DFT results

formula & space group & case & method & remark & avg. 1NN radial relaxation around the defect (+ outward, − inward) [Å] & maximum host-atom displacement [Å] \\
\hline
In$_{2}$Al$_{2}$N$_{3}$P & Pm, no. 6 & neutral missing N atom (site 1 of 3), simulation box of 32 atoms & DFT (r2SCAN) & - & -0.036 & 1.566 \\
InGaP$_{2}$ & P3m1, no. 156 & neutral missing In atom, simulation box of 36 atoms & DFT (r2SCAN) & - & -0.269 & 0.334 \\
TiIr$_{5}$ & Cmmm, no. 65 & neutral Ir on the Ti site, simulation box of 36 atoms & DFT (r2SCAN) & - & -0.001 & 0.044 \\
Cr$_{2}$GaSe$_{4}$ & Fd$\bar{3}$m, no. 227 & neutral missing Ga atom, simulation box of 28 atoms & DFT (PBEsol) & - & -0.016 & 0.091 \\
Cr$_{4}$AuGaC$_{2}$ & P$\bar{6}$m2, no. 187 & neutral missing Cr atom (site 2 of 2), simulation box of 32 atoms & DFT (r2SCAN) & doubtful: the cells may be in different spin or electronic states, so their differences needn't come from the stated change & -0.070 & 0.092 \\
YNiO$_{3}$ & R$\bar{3}$c, no. 167 & neutral Ni on the Y site, simulation box of 40 atoms & DFT (r2SCAN) & doubtful: the cell's symmetry or starting geometry may have kept it from a lower structure & -0.237 & 0.237 \\
CaCuIn & P31m, no. 157 & neutral missing Cu atom (next to 3 Ca and 6 In), simulation box of 27 atoms & DFT (r2SCAN) & - & 0.018 & 0.156 \\
Hf$_{2}$TiRh$_{2}$NiAl$_{3}$ & Amm2, no. 38 & neutral missing Rh atom, simulation box of 27 atoms & DFT (r2SCAN) & - & -0.009 & 0.142 \\
Ti$_{3}$Cr$_{2}$Si$_{3}$ & P6$_{3}$/mcm, no. 193 & neutral missing Si atom, simulation box of 32 atoms & DFT (r2SCAN) & - & -0.050 & 0.621 \\
Cd4HgSeTe4 & Cm & neutral Te vacancy (next to 4 Cd), 30-atom cell & DFT (r2SCAN) & - & -0.359 & 0.848 \\
Pb5STe4 & C2/m & neutral Pb vacancy (site 2 of 3), 30-atom cell & DFT (r2SCAN) & - & 0.145 & 0.304 \\
Mg$_{2}$NiGa$_{8}$ & P4/mmm, no. 123 & neutral missing Mg atom, simulation box of 33 atoms & DFT (r2SCAN) & - & -0.111 & 0.166 \\
Pb7Se4Te3 & Immm & neutral Te vacancy (site 1 of 2), 28-atom cell & DFT (r2SCAN) & - & -0.166 & 0.420 \\
Sn$_{2}$BiSbSe$_{5}$ & Cm, no. 8 & neutral missing Se atom (site 4 of 5), simulation box of 36 atoms & DFT (r2SCAN) & - & -0.125 & 0.635 \\
Na$_{3}$BrI$_{2}$ & Immm, no. 71 & neutral missing Na atom (site 2 of 2), simulation box of 30 atoms & DFT (r2SCAN) & - & 0.041 & 0.181 \\
MnCo$_{3}$Se$_{4}$ & P$\bar{4}$3m, no. 215 & neutral Se on the Co site, simulation box of 32 atoms & DFT (r2SCAN) & - & 0.417 & 0.419 \\